{"compound": "4H-silicon carbide", "space_group": "P6_3mc", "system": "P substitutional on C complexed with a B substitutional on C, 4H polytype, charge +1, spin 1/2, on the quasi-cubic site of C and the quasi-cubic site of C, about C1 symmetry, nucleus: Si with 4 C at 1.88 to 1.90 Å, 4.76 Å from the atom with the most spin", "method": "PBEsol on HSE06 geometries", "remark": "the isotropic part lacks core polarization", "isotropic part of the ²⁹Si hyperfine tensor [MHz]": -5.70, "anisotropic ²⁹Si hyperfine constant b (A∥ = a + 2b) [MHz]": -2.66}
{"compound": "c-silicon", "system": "Ni interstitial complexed with Sn on a lattice site, charge +1, spin 1/2, about Cs symmetry, nucleus: Si with 4 Si at 2.34 to 2.47 Å and 1 Ni at 2.37 Å, 2.37 Å from the atom with the most spin, mean of 2 alike", "method": "DD-PBE0 on HSE06 geometries", "remark": "sensitive to the k-mesh; the isotropic part lacks core polarization", "isotropic part of the ²⁹Si hyperfine tensor [MHz]": 4.39, "anisotropic ²⁹Si hyperfine constant b (A∥ = a + 2b) [MHz]": -2.68}